Calculated properties

1. gaseous PdCl2(PMe3), name: dichloro(trimethylphosphine)palladium: ωB97X-D3(BJ) zero-point energy 3.237 eV
2. gaseous TeMe⁺, triplet, cation of: methyltellurium: ωB97X-D3(BJ) zero-point energy 0.975 eV, lowest harmonic wavenumber 561 cm-1, highest harmonic wavenumber 3175 cm-1
3. gaseous CMe4, name: neopentane: ωB97X-D3(BJ) zero-point energy 4.362 eV
4. gaseous FeCpH(CO)⁺, quartet, rearranged, cation of: carbonyl(cyclopentadienyl)hydridoiron: ωB97X-D3(BJ) zero-point energy 2.792 eV
5. gaseous InCl2(OSiH3), name: dichloro(siloxo)indium: ωB97X-D3(BJ) zero-point energy 0.862 eV, lowest harmonic wavenumber 30 cm-1, highest harmonic wavenumber 2260 cm-1
6. gaseous InMe2(NH3)⁻, singlet, in loosely held pieces, anion of: amminedimethylindium: ωB97X-D3(BJ) zero-point energy 2.814 eV
7. gaseous GeMe3(acac)⁺, doublet, in loosely held pieces, cation of: (acetylacetonato)trimethylgermane: ωB97X-D3(BJ) zero-point energy 6.019 eV
8. gaseous SnH3Br⁺, doublet, cation of: bromotrihydridotin: ωB97X-D3(BJ) zero-point energy 0.565 eV, lowest harmonic wavenumber 156 cm-1, highest harmonic wavenumber 2090 cm-1
9. gaseous RuBr2(CO)4, name: dibromotetracarbonylruthenium: ωB97X-D3(BJ) zero-point energy 0.994 eV
10. gaseous MoCl2(CO)3⁺, doublet, cation of: tricarbonyldichloromolybdenum: ωB97X-D3(BJ) zero-point energy 0.729 eV
11. gaseous SeHMe, name: hydrido(methyl)selenium: ωB97X-D3(BJ) zero-point energy 1.227 eV, lowest harmonic wavenumber 206 cm-1, highest harmonic wavenumber 3196 cm-1
12. gaseous Ru(C6H6)(chd)⁺, doublet, cation of: (benzene)(1,3-cyclohexadiene)ruthenium: ωB97X-D3(BJ) zero-point energy 6.280 eV
13. gaseous MgS⁻, doublet, anion of: magnesium monosulfide: ωB97X-D3(BJ) zero-point energy 0.032 eV, harmonic wavenumber 508 cm-1
14. gaseous TaF4(OSiMe3)⁻, doublet, anion of: tetrafluoro(trimethylsiloxo)tantalum: ωB97X-D3(BJ) zero-point energy 3.353 eV
15. gaseous CHF2CHF2⁺, doublet, cation of: 1,1,2,2-tetrafluoroethane: ωB97X-D3(BJ) zero-point energy 1.191 eV, lowest harmonic wavenumber 41 cm-1, highest harmonic wavenumber 3117 cm-1
16. gaseous FeI(CO)2⁻, triplet, anion of: dicarbonyliodoiron: ωB97X-D3(BJ) zero-point energy 0.427 eV, lowest harmonic wavenumber 54 cm-1, highest harmonic wavenumber 2019 cm-1
17. gaseous Co(SiH3)(CO)2⁻, doublet, anion of: dicarbonyl(silyl)cobalt: ωB97X-D3(BJ) zero-point energy 1.057 eV
18. gaseous MoHCl2⁺, triplet, cation of: dichlorohydridomolybdenum: ωB97X-D3(BJ) zero-point energy 0.240 eV
19. gaseous Re(OH)3⁺, quartet, cation of: trihydroxorhenium: ωB97X-D3(BJ) (remark: a ground state's spin is unsure) zero-point energy 1.093 eV, lowest harmonic wavenumber 150 cm-1, highest harmonic wavenumber 3788 cm-1
20. gaseous GeF2(NH2)⁻, singlet, anion of: amidodifluorogermanium: ωB97X-D3(BJ) zero-point energy 0.779 eV, lowest harmonic wavenumber 143 cm-1, highest harmonic wavenumber 3587 cm-1
21. gaseous TiF(OH)2⁺, singlet, cation of: fluorodihydroxotitanium: ωB97X-D3(BJ) zero-point energy 0.764 eV, lowest harmonic wavenumber 78 cm-1, highest harmonic wavenumber 3844 cm-1
22. gaseous InCl(NMe3)⁺, doublet, cation of: chloro(trimethylamine)indium: ωB97X-D3(BJ) zero-point energy 3.397 eV
23. gaseous GeH3Ph⁺, doublet, cation of: phenylgermane: ωB97X-D3(BJ) zero-point energy 3.064 eV
24. gaseous FeOCl2⁺, sextet, rearranged, cation of: dichlorooxoiron: ωB97X-D3(BJ) zero-point energy 0.138 eV